First-principles data

1. perovskite BaTiO₃ with 1 substitutional Zn_Ti and 1 V_O in 8 formula units, lowest-energy arrangement identified, zero stress, space group Cm (No. 8): HSE06 on r2SCAN+rVV10 geometries (remark: not checked against measurements) computed band gap 3.40 eV
2. anatase titanium(IV) oxide, Mg–H complex (Mg_Ti–Hᵢ), charge 0, spin 1/2, about Cs symmetry, nucleus: Mg with 6 O at 2.04 to 2.18 Å, part of the defect, 2.18 Å from the atom with the most spin: r2SCAN on HSE06 geometries (remark: this charge is never the stable one) ²⁵Mg quadrupolar coupling constant C_Q 4.74 MHz, net unpaired spin inside the atomic Voronoi polyhedron -0.002 electrons